Calculated properties

- Sb4SeSTe4 [Pm]: vdW-DF3-opt2 energy of mixing from Sb2SeTe2 and Sb2STe2 in the P2/m structure -0.236 meV/atom